[dielectric-dependent PBE0] GaN with an a-Al₀.₇La₀.₃O₁.₅ overlayer (remark: a learned potential made the glass): calculated energy gap of the insulator = 6.49 eV
[dielectric-dependent PBE0] amorphous Al0.6Si0.4O1.03N0.44 on GaN (remark: a learned potential made the glass): calculated energy gap of the insulator = 6.30 eV
[dielectric-dependent PBE0] GaN with an a-Zr₀.₉Si₀.₁O₂ overlayer (remark: a learned potential made the glass): calculated energy gap of the insulator = 5.70 eV
[dielectric-dependent PBE0] 4H-SiC with an a-AlLaO₃ overlayer (remark: a learned potential made the glass): calculated energy gap of the insulator = 6.15 eV